Calculated properties

Ta3MoCo3Al (P-6m2) by EAM (force field) (remark: doubtful: it relaxed to a cell whose proportions differ from the given one's by over 8%) → lowest Γ-point phonon frequency excluding acoustic modes (imaginary reported as negative) 43.82 cm^-1
BiInAu2 (P4/mmm) by PET-MAD-S 1.6 (machine-learned potential) → lowest Γ-point phonon frequency excluding acoustic modes (imaginary reported as negative) 28.93 cm^-1
alpha-caesium lead chloride, (001) biaxial strain, ε = -2% by DFT (PBEsol) → lowest Γ-point phonon frequency excluding acoustic modes (imaginary reported as negative) -27.14 cm^-1
PbBeNa2P2 (P3m1) by DFT (PBEsol) → lowest Γ-point phonon frequency excluding acoustic modes (imaginary reported as negative) 47.80 cm^-1
BiAu3Te4 (C2/m) by PET-OMat-S (machine-learned potential) → lowest Γ-point phonon frequency excluding acoustic modes (imaginary reported as negative) -58.65 cm^-1
BeSiP2 (Amm2) by PET-OMat-S (machine-learned potential) → lowest Γ-point phonon frequency excluding acoustic modes (imaginary reported as negative) 122.8 cm^-1
SnV6Ta4Si (P-3m1) by PET-OMat-S (machine-learned potential) → lowest Γ-point phonon frequency excluding acoustic modes (imaginary reported as negative) 81.26 cm^-1
BiCoSr2O6 (I4/m) by DFT (PBEsol) → lowest Γ-point phonon frequency excluding acoustic modes (imaginary reported as negative) -61.97 cm^-1